Computed values

(101)-oriented alpha-cristobalite SiO2 with a silanol number of 4.9 OH/nm2 (all single silanols), reaction In-O-H* + GaMe3 → In-O-GaMe2* + CH4 (next cycle's ligand exchange; following O-H* + InMe3 → O-InMe2* + CH4 and then O-InMe2* + H2O → O-InMe(OH)* + CH4 and then O-InMe(OH)* + H2O → O-In(OH)2* + CH4; the grafted In is bonded to one O and one OH of the surface), 1.63 nm² cell
functional: HSE06-D3(BJ)//r2SCAN+rVV10
remark: not checked against measurements; the starting surface has a lower form
energy change on reactant adsorption (adsorbed minus separated): -0.97 eV
reaction energy from separated reactants to separated products: -1.21 eV
E(separated products) − E(separated reactants) at the best site found: -1.39 eV
energy of reaction with all products still adsorbed, relative to the isolated reactants: -1.39 eV
desorption energy of the gas-phase product: 0.18 eV